- BiTeCl [P63mc], +1.5% biaxial strain in the (0001) plane: PBE+D3(BJ) lattice strain Δd/d_0 of the (0001) planes -1.762 %
- As5In6P [P3m1], (0001)-plane biaxial strain: -2.4%: r²SCAN lattice strain Δd/d_0 of the (0001) planes 1.447 %
- C2NbTa [P-6], (0001)-plane biaxial strain: -0.8%: GGA-PBEsol lattice strain Δd/d_0 of the (0001) planes 0.587 %
- C6MoNbW4 [P-6m2], (0001)-plane biaxial strain: -2%: GGA-PBEsol lattice strain Δd/d_0 of the (0001) planes 0.788 %
- As2In4PSb [R3m], (0001)-plane biaxial strain: -1.5%: GGA-PBE lattice strain Δd/d_0 of the (0001) planes 0.860 %
- AsGa6P5 [P3m1], (0001)-plane biaxial strain: +2%: GGA-PBE lattice strain Δd/d_0 of the (0001) planes -0.662 %
- 8H-SZn, (0001)-plane biaxial strain: -1%: GGA-PBE lattice strain Δd/d_0 of the (0001) planes 0.606 %
- HfN2W [P-6m2], (0001)-plane biaxial strain: +1.2%: GGA-PBE lattice strain Δd/d_0 of the (0001) planes -1.123 %
- SSe3Ta2 [R3m], (0001)-plane biaxial strain: -3%: PBE+D3(BJ) lattice strain Δd/d_0 of the (0001) planes 1.029 %
- BiSe2Tl [R-3m], (0001)-plane biaxial strain: +1.2%: GGA-PBEsol lattice strain Δd/d_0 of the (0001) planes -1.412 %
- Sb2Se2Te [R3m], (0001)-plane biaxial strain: +1%: PBE+D3(BJ) lattice strain Δd/d_0 of the (0001) planes -1.060 %
- CuPt-ordered AsGa2P, (0001)-plane biaxial strain: +2%: GGA-PBEsol lattice strain Δd/d_0 of the (0001) planes -0.867 %